Relaxed structures from a DFT study of the In vacancy at the In core of the 90° Shockley partial in InP (F-43m)

They can include metastable forms and reference structures, such as a clean host or a free molecule. Learned potentials proposed many of the starting structures, and made any amorphous part.

The defect in the dipole's cell (In287P288, net moment 1 μB), relaxed in r2SCAN:
575
Lattice="20.4103 -20.5032 0.021 22.9027 20.5032 -0.0398 0 0 16.707" pbc="T T T"
P 16.293 -14.104 0.016
In 18.711 -13.248 0.012
P 11.42 -10.694 0.028
P 18.678 -10.684 0.01
In 21.092 -9.831 0.005
P 21.13 -7.268 0.004
P 28.287 -7.267 -0.001
In 23.54 -6.404 -0.002
In 30.687 -6.438 0.017
In 9.014 -6.325 0.016
P 37.693 -3.887 0.016
P 8.997 -3.74 0.015
In 4.032 -2.973 0.005
In 11.438 -2.814 0.011
P 36.897 2.927 0
In 17.221 3.833 -0.002
In 39.311 3.834 -0.018
P 31.879 6.344 0.034
P 17.377 6.39 0.007
P 24.578 6.417 -0.011
In 34.312 7.221 0.003
In 12.664 7.305 -0.007
In 19.778 7.257 -0.005
In 27.007 7.265 -0.006
P 12.659 9.835 -0.002
P 19.827 9.817 0.002
P 27.064 9.834 -0.008
In 15.054 10.663 0.032
In 22.228 10.689 -0.01
In 29.488 10.698 0.006
P 22.205 13.251 -0.015
P 29.496 13.276 -0.012
In 17.395 14.072 0.002
In 24.613 14.111 -0.021
In 19.65 17.509 -0.023
In 31.871 3.76 0.097
P 15.014 13.205 0.082
In 33.121 -3.053 0.231
P 33.83 -0.639 0.765
P 35.994 -0.526 1.888
P 12.764 -3.796 2.016
P 29.977 -0.494 1.998
P 15.56 -0.393 1.982
P 22.856 -0.426 2.035
In 18.032 0.434 2.032
In 25.32 0.44 1.976
In 40.937 0.439 2.033
P 25.666 2.986 2.05
In 6.804 3.917 2.038
In 9.072 7.319 2.043
In 23.266 17.516 2.043
P 22.961 20.069 1.992
P 17.667 -17.514 2.093
In 20.078 -16.659 2.084
P 19.938 -14.102 2.092
P 27.104 -14.047 2.069
In 15.036 -13.286 2.105
In 22.343 -13.25 2.083
P 15.037 -10.7 2.095
P 22.293 -10.691 2.089
P 29.456 -10.647 2.083
In 31.865 -9.86 2.096
In 10.213 -9.796 2.117
In 17.462 -9.83 2.098
In 24.692 -9.83 2.082
P 17.504 -7.256 2.095
P 24.713 -7.272 2.085
P 31.855 -7.33 2.089
P 10.235 -7.206 2.108
In 12.679 -6.367 2.063
In 19.933 -6.406 2.09
In 27.11 -6.415 2.082
P 27.2 -3.859 2.071
P 5.296 -3.798 2.104
P 20.062 -3.841 2.084
In 22.492 -2.975 2.071
In 29.6 -3.036 2.076
In 36.52 -3.017 2.112
In 7.723 -2.895 2.107
In 15.23 -2.948 2.071
P 7.481 -0.329 2.082
In 4.962 0.445 2.057
P 4.454 2.973 2.064
P 18.415 2.973 2.071
P 11.34 3.136 2.117
In 35.574 3.678 2.102
In 20.83 3.847 2.066
In 28.138 3.808 2.057
In 13.75 3.921 2.121
P 35.516 6.288 2.078
P 20.972 6.404 2.08
P 28.226 6.379 2.073
P 13.82 6.46 2.097
In 30.668 7.216 2.126
In 16.224 7.266 2.098
In 23.38 7.277 2.076
P 16.244 9.813 2.113
P 23.436 9.839 2.079
P 30.701 9.803 2.094
In 18.635 10.677 2.089
In 25.851 10.701 2.077
P 18.598 13.229 2.089
P 25.842 13.267 2.07
In 20.988 14.097 2.073
In 28.262 14.137 2.074
P 20.876 16.651 2.055
In 34.234 -6.482 2.212
P 33.038 2.86 2.231
In 11.433 0.623 2.298
P 34.174 -3.952 2.353
In 32.326 0.379 2.548
In 28.777 0.425 4.035
In 37.26 0.411 3.982
P 30.642 -4.051 4.147
P 3.653 -0.435 4.088
P 26.375 -0.433 4.127
P 39.752 -0.426 4.115
In 1.225 0.431 4.119
In 21.661 0.436 4.134
P 22.024 2.982 4.148
In 24.456 3.848 4.139
In 39.328 3.834 4.144
P 24.482 16.656 4.138
In 19.685 17.535 4.144
P 21.266 -17.526 4.178
In 23.66 -16.664 4.171
P 16.302 -14.105 4.188
P 23.527 -14.11 4.178
In 18.72 -13.249 4.182
In 25.912 -13.24 4.175
P 11.422 -10.707 4.196
P 18.683 -10.684 4.183
P 25.861 -10.691 4.177
In 13.841 -9.809 4.187
In 21.098 -9.832 4.179
In 28.251 -9.845 4.172
P 21.129 -7.269 4.177
P 28.248 -7.307 4.173
P 13.869 -7.226 4.181
In 30.662 -6.568 4.178
In 16.305 -6.373 4.184
In 23.538 -6.406 4.173
In 9.032 -6.285 4.198
P 37.732 -3.868 4.187
P 16.412 -3.797 4.188
P 23.656 -3.845 4.165
P 9.061 -3.675 4.198
In 3.984 -2.985 4.172
In 11.617 -3.016 4.165
In 18.873 -2.968 4.174
In 26.065 -2.983 4.158
P 12.416 -0.558 4.239
P 19.193 -0.417 4.161
In 14.756 0.447 4.242
P 29.331 2.941 4.173
P 14.915 2.998 4.175
P 36.901 2.961 4.175
P 7.873 3.121 4.167
In 17.306 3.857 4.182
In 10.214 4.058 4.205
P 31.874 6.326 4.235
P 17.398 6.408 4.185
P 24.589 6.411 4.156
P 10.246 6.572 4.16
In 34.312 7.205 4.166
In 12.659 7.324 4.181
In 19.796 7.266 4.173
In 27.015 7.266 4.156
P 19.83 9.82 4.174
P 27.071 9.837 4.16
P 12.652 9.858 4.176
In 15.06 10.65 4.205
In 22.228 10.687 4.167
In 29.497 10.708 4.173
P 15.041 13.186 4.248
P 22.194 13.244 4.161
P 29.511 13.292 4.161
In 17.41 14.084 4.18
In 24.597 14.099 4.154
In 8.452 0.62 4.3
In 31.852 3.738 4.313
In 32.938 -3.103 4.439
P 32.249 -0.616 5.074
In 10.855 0.636 5.799
P 30.169 -0.622 5.922
P 36.206 -0.471 6.134
In 29.587 -3.113 6.222
P 7.047 -0.441 6.191
P 22.818 -0.42 6.248
In 4.675 0.423 6.248
In 40.956 0.438 6.193
In 25.252 0.458 6.232
P 25.637 2.999 6.244
P 11.415 3.091 6.212
In 28.094 3.843 6.23
In 23.391 7.267 6.248
In 25.843 10.675 6.25
P 25.811 13.236 6.243
In 28.224 14.091 6.241
P 20.876 16.656 6.237
In 23.265 17.523 6.231
P 22.991 20.08 6.206
P 17.652 -17.518 6.281
In 20.066 -16.663 6.277
P 19.93 -14.104 6.276
P 27.086 -14.053 6.284
In 22.336 -13.253 6.275
In 15.086 -13.24 6.28
P 15.059 -10.67 6.278
P 22.289 -10.693 6.272
P 29.449 -10.627 6.273
In 10.215 -9.808 6.283
In 17.481 -9.815 6.272
In 24.688 -9.831 6.271
In 31.861 -9.841 6.286
P 24.708 -7.274 6.265
P 31.857 -7.306 6.289
P 10.232 -7.221 6.281
P 17.516 -7.247 6.269
In 12.675 -6.364 6.297
In 19.942 -6.399 6.266
In 27.109 -6.434 6.266
P 5.22 -3.856 6.261
P 27.186 -3.881 6.254
P 12.752 -3.785 6.325
P 20.069 -3.836 6.262
In 22.494 -2.971 6.255
In 36.539 -3.018 6.265
In 7.627 -2.945 6.257
In 15.237 -2.932 6.311
In 18.093 0.433 6.324
P 4.386 2.975 6.259
P 18.463 2.977 6.266
In 20.867 3.846 6.251
In 35.671 3.83 6.28
In 6.739 3.903 6.271
In 13.807 3.898 6.27
P 13.832 6.445 6.25
P 20.985 6.406 6.257
P 28.211 6.403 6.255
P 35.567 6.393 6.261
In 30.654 7.237 6.296
In 9.049 7.341 6.257
In 16.229 7.273 6.276
P 16.246 9.819 6.293
P 23.43 9.827 6.254
P 30.695 9.812 6.267
In 18.64 10.672 6.263
P 18.607 13.221 6.259
In 20.992 14.101 6.252
In 34.252 -6.492 6.352
P 34.21 -3.951 6.448
P 15.65 -0.392 6.449
P 33.237 2.931 6.412
In 33.891 0.449 6.759
P 10.472 -0.509 8.016
P 26.568 -0.419 8.238
In 29.077 0.436 8.153
In 37.406 0.395 8.192
P 23.672 -3.832 8.342
P 30.792 -3.847 8.345
In 11.272 -2.951 8.288
In 26.081 -2.953 8.332
P 39.817 -0.441 8.304
In 8.123 0.387 8.326
P 7.941 2.964 8.303
P 29.366 2.974 8.294
In 39.327 3.84 8.34
In 10.272 3.946 8.307
In 24.447 3.858 8.34
P 24.575 6.413 8.346
P 10.249 6.483 8.315
In 34.308 7.223 8.349
In 12.65 7.291 8.33
In 19.82 7.291 8.348
In 27.002 7.251 8.349
P 12.652 9.826 8.336
P 27.044 9.812 8.346
In 22.237 10.694 8.344
P 29.44 13.22 8.335
P 22.195 13.251 8.343
In 17.41 14.051 8.348
In 24.6 14.099 8.335
P 24.482 16.656 8.323
In 19.672 17.504 8.331
P 21.265 -17.526 8.376
In 23.656 -16.661 8.384
P 16.299 -14.102 8.375
P 23.535 -14.102 8.37
In 18.718 -13.248 8.368
In 25.919 -13.215 8.379
P 11.419 -10.695 8.378
P 18.682 -10.682 8.363
P 25.886 -10.661 8.364
In 13.842 -9.819 8.375
In 21.096 -9.827 8.36
In 28.28 -9.795 8.368
P 21.132 -7.263 8.356
P 13.887 -7.244 8.376
P 28.306 -7.244 8.358
In 8.95 -6.41 8.367
In 16.321 -6.394 8.37
In 23.542 -6.396 8.353
In 30.71 -6.41 8.368
P 8.858 -3.855 8.351
P 37.718 -3.907 8.352
P 16.445 -3.831 8.382
In 3.986 -2.991 8.359
In 18.891 -2.986 8.365
P 3.652 -0.44 8.416
P 19.239 -0.441 8.414
In 1.217 0.427 8.379
In 21.664 0.439 8.358
P 36.908 2.931 8.358
P 22.02 2.985 8.354
P 14.98 3.093 8.351
In 31.865 3.759 8.441
In 17.35 3.906 8.355
P 31.876 6.342 8.383
P 17.429 6.449 8.358
P 19.839 9.841 8.355
In 15.049 10.658 8.38
In 29.467 10.656 8.358
P 15.019 13.203 8.428
In 14.434 0.592 8.529
In 33.206 -3.072 8.611
P 33.958 -0.603 9.221
In 11.913 0.612 9.742
P 36.018 -0.615 10.112
P 30.005 -0.488 10.318
In 25.329 0.445 10.339
P 27.12 -14.106 10.445
P 22.294 -10.688 10.448
P 29.456 -10.675 10.443
In 31.861 -9.873 10.44
In 24.692 -9.822 10.45
P 24.718 -7.265 10.44
P 31.85 -7.341 10.438
P 10.235 -7.214 10.448
In 19.938 -6.413 10.449
In 27.116 -6.408 10.439
In 12.656 -6.283 10.421
P 27.212 -3.851 10.418
P 12.7 -3.686 10.357
In 22.498 -2.973 10.431
In 29.615 -3.031 10.425
In 15.215 -2.908 10.438
P 22.878 -0.427 10.419
In 40.92 0.441 10.426
P 4.465 2.968 10.437
P 25.667 2.99 10.416
P 11.416 3.08 10.364
In 35.555 3.698 10.437
In 6.85 3.841 10.417
In 20.837 3.846 10.445
In 28.136 3.811 10.415
In 13.762 3.988 10.383
P 35.51 6.299 10.429
P 20.974 6.404 10.441
P 28.224 6.38 10.431
P 13.835 6.515 10.431
In 9.083 7.285 10.421
In 16.24 7.29 10.442
In 23.38 7.271 10.437
P 23.427 9.831 10.437
P 30.7 9.799 10.446
In 18.643 10.684 10.447
In 25.84 10.682 10.434
P 25.816 13.245 10.427
In 20.99 14.098 10.436
In 28.233 14.098 10.427
P 20.872 16.654 10.426
In 23.264 17.515 10.417
P 22.943 20.068 10.429
P 17.666 -17.514 10.463
In 20.077 -16.657 10.467
P 19.934 -14.101 10.457
In 15.035 -13.287 10.463
In 22.339 -13.247 10.457
P 15.039 -10.705 10.464
In 10.216 -9.799 10.468
In 17.465 -9.839 10.454
P 17.514 -7.27 10.458
P 20.074 -3.85 10.453
P 5.234 -3.844 10.452
In 36.53 -3.127 10.457
In 7.651 -2.967 10.464
In 4.875 0.429 10.503
In 18.051 0.427 10.513
P 18.431 2.972 10.457
In 30.666 7.217 10.477
P 16.252 9.832 10.463
P 18.6 13.235 10.45
In 34.236 -6.524 10.567
P 7.34 -0.416 10.587
P 15.615 -0.384 10.594
P 33.026 2.878 10.584
P 34.176 -3.99 10.738
In 32.329 0.404 10.939
P 11.51 -0.218 12.182
In 11.469 -2.781 12.444
P 39.611 -0.432 12.434
In 28.795 0.422 12.368
In 37.108 0.415 12.394
P 21.296 -17.525 12.549
In 23.697 -16.671 12.547
P 16.288 -14.117 12.545
P 23.54 -14.116 12.541
In 18.708 -13.258 12.542
In 25.934 -13.262 12.536
P 18.68 -10.695 12.54
P 25.868 -10.709 12.532
In 28.258 -9.862 12.532
In 13.829 -9.781 12.537
In 21.093 -9.839 12.535
P 21.134 -7.278 12.532
P 28.246 -7.323 12.526
P 13.854 -7.191 12.521
In 30.661 -6.583 12.534
In 16.303 -6.381 12.537
In 23.538 -6.407 12.526
In 9.02 -6.324 12.536
P 30.632 -4.065 12.497
P 16.403 -3.817 12.535
P 23.664 -3.849 12.517
P 9.021 -3.74 12.518
In 3.999 -2.998 12.547
In 18.863 -2.983 12.534
In 26.069 -2.982 12.504
P 26.397 -0.434 12.476
In 1.251 0.431 12.544
In 21.689 0.432 12.527
In 8.87 0.538 12.496
P 29.333 2.941 12.525
P 8.068 2.997 12.483
P 14.791 3.042 12.511
P 22.019 2.98 12.528
P 36.869 2.963 12.511
In 17.215 3.832 12.519
In 24.452 3.846 12.508
In 39.313 3.824 12.499
P 17.376 6.392 12.533
P 24.584 6.408 12.519
P 10.29 6.474 12.498
In 34.309 7.213 12.524
In 12.66 7.336 12.524
In 19.775 7.255 12.525
In 27.011 7.26 12.517
P 19.824 9.814 12.533
P 27.065 9.829 12.518
P 12.65 9.866 12.525
In 22.223 10.682 12.526
In 29.489 10.695 12.528
P 22.194 13.242 12.524
P 29.498 13.274 12.51
In 17.406 14.069 12.546
In 24.599 14.096 12.517
P 24.49 16.655 12.508
In 19.658 17.53 12.503
P 11.419 -10.7 12.554
P 37.714 -3.881 12.569
P 3.696 -0.444 12.577
P 19.237 -0.44 12.585
In 14.15 0.545 12.555
In 10.425 3.931 12.582
P 31.869 6.342 12.589
In 15.063 10.638 12.563
P 15.039 13.172 12.611
In 31.841 3.762 12.669
In 32.923 -3.118 12.811
P 32.216 -0.63 13.398
P 30.149 -0.641 14.265
P 36.11 -0.477 14.532
P 7.538 -0.379 14.547
In 40.862 0.431 14.533
P 17.644 -17.519 14.628
In 20.065 -16.671 14.628
P 19.923 -14.111 14.63
P 27.143 -14.106 14.613
In 22.33 -13.259 14.624
In 15.075 -13.24 14.633
P 15.053 -10.669 14.618
P 22.284 -10.7 14.625
P 29.462 -10.67 14.621
In 31.862 -9.856 14.644
In 10.218 -9.796 14.644
In 17.477 -9.822 14.625
In 24.683 -9.837 14.614
P 17.518 -7.259 14.617
P 24.702 -7.282 14.616
P 31.846 -7.323 14.647
P 10.233 -7.206 14.632
In 19.942 -6.413 14.618
In 27.102 -6.445 14.615
In 12.648 -6.279 14.609
P 20.075 -3.855 14.61
P 27.168 -3.893 14.602
P 5.295 -3.815 14.625
P 12.668 -3.684 14.588
In 29.567 -3.135 14.572
In 15.161 -2.952 14.613
In 22.499 -2.983 14.608
In 36.497 -3.018 14.641
In 7.73 -2.945 14.611
P 15.391 -0.387 14.615
P 22.863 -0.437 14.612
In 5.005 0.435 14.593
In 17.925 0.433 14.611
In 25.288 0.454 14.592
P 11.414 2.772 14.583
P 4.507 2.966 14.596
P 18.373 2.966 14.613
P 25.648 2.996 14.602
In 6.89 3.838 14.576
In 20.804 3.833 14.606
In 28.102 3.841 14.59
In 35.644 3.818 14.642
In 13.615 3.943 14.586
P 20.961 6.394 14.612
P 28.216 6.403 14.612
P 35.56 6.385 14.613
P 13.82 6.476 14.607
In 9.107 7.291 14.59
In 16.22 7.266 14.625
In 23.374 7.264 14.605
P 23.433 9.827 14.61
P 30.698 9.823 14.625
In 18.636 10.672 14.622
In 25.849 10.687 14.607
P 18.602 13.224 14.628
P 25.839 13.255 14.601
In 20.987 14.106 14.608
In 28.26 14.119 14.6
P 20.867 16.664 14.593
In 23.261 17.524 14.59
P 22.92 20.075 14.557
In 34.24 -6.509 14.71
In 30.655 7.246 14.659
P 16.246 9.813 14.653
P 34.181 -3.976 14.813
P 33.209 2.941 14.754
In 33.755 0.442 15.136
In 29.099 0.425 16.517
P 26.588 -0.429 16.6
In 37.332 0.371 16.622
In 8.67 0.538 16.641
In 10.393 3.938 16.554
P 21.297 -17.525 16.704
In 23.699 -16.672 16.694
P 23.546 -14.113 16.703
In 25.93 -13.226 16.678
P 25.883 -10.674 16.698
In 13.84 -9.808 16.708
In 28.276 -9.814 16.701
P 13.876 -7.229 16.675
In 16.313 -6.389 16.703
P 30.736 -3.889 16.697
P 16.421 -3.823 16.683
P 23.672 -3.841 16.697
In 18.874 -2.993 16.691
In 26.08 -2.96 16.687
P 3.758 -0.417 16.669
P 19.192 -0.443 16.659
P 39.763 -0.442 16.654
P 11.388 -0.23 16.658
In 1.274 0.43 16.664
In 21.638 0.434 16.669
In 14.193 0.558 16.665
P 8.03 3.025 16.695
P 22.006 2.98 16.686
P 29.375 2.967 16.651
P 14.784 3.052 16.686
In 24.44 3.859 16.684
P 10.281 6.476 16.689
P 24.518 16.673 16.67
